Computed values

PBEsol gives neutral antisite Pt on the Pd sublattice (site 1 of 7) in orthorhombic CuPd14Pt in Amm2, No. 38 (48-atom cell, from the pure elements) a defect formation enthalpy ΔHf of -0.14 eV. r2SCAN+D3(BJ)-ATM predicts that a neutral Al vacancy in Ti5Al2C2N in R-3m (40-atom cell, from the pure elements) has a defect formation enthalpy ΔHf of 3.31 eV. LDA gives the neutral H interstitial in rhombohedral ordered Ga0.5Al0.5Bi in R3m, No. 160 (28-atom cell, from the pure elements) (remark: doubtful: it includes the strain energy of another functional's geometry) a defect formation enthalpy ΔHf of 0.73 eV. BEEF-vdW gives a neutral B interstitial in Nb5B2As in Fmmm (32-atom cell, from the pure elements) (remark: doubtful: it includes the strain energy of another functional's geometry) a defect formation enthalpy ΔHf of 2.33 eV.